DFT results

r2SCAN gives Sn6Mn6Sc (P6/mmm) (remark: metallic, and in good metals electrons carry most of the heat) a Pugh's ratio B/G of 1.31, a longitudinal sound velocity of 4.21 km s⁻¹, a speed of sound (transverse waves) of 2.59 km s⁻¹, an average acoustic velocity of 2.85 km s⁻¹, a Debye temperature θ_D of 320 K and a minimum phonon thermal conductivity of 0.74 W m⁻¹ K⁻¹.
r2SCAN predicts that Mg3Zn2Ga2 (Immm) (remark: metallic, and in good metals electrons carry most of the heat) has a Pugh's ratio B/G of 1.95, a longitudinal sound velocity of 4.67 km s⁻¹, a speed of sound (transverse waves) of 2.58 km s⁻¹, an average acoustic velocity of 2.87 km s⁻¹, a Debye temperature θ_D of 326 K and a minimum phonon thermal conductivity of 0.80 W m⁻¹ K⁻¹.
r2SCAN predicts that LaYP2O8 (P-3m1) has a Pugh's ratio B/G of 2.64, a longitudinal sound velocity of 6.42 km s⁻¹, a speed of sound (transverse waves) of 3.22 km s⁻¹, an average acoustic velocity of 3.61 km s⁻¹, a Debye temperature θ_D of 443 K and a minimum phonon thermal conductivity of 1.2 W m⁻¹ K⁻¹.
r2SCAN gives Al3CuPt4 (I4/mmm) (remark: metallic, and in good metals electrons carry most of the heat) a Pugh's ratio B/G of 2.38, a longitudinal sound velocity of 4.90 km s⁻¹, a speed of sound (transverse waves) of 2.54 km s⁻¹, an average acoustic velocity of 2.84 km s⁻¹, a Debye temperature θ_D of 351 K and a minimum phonon thermal conductivity of 0.95 W m⁻¹ K⁻¹.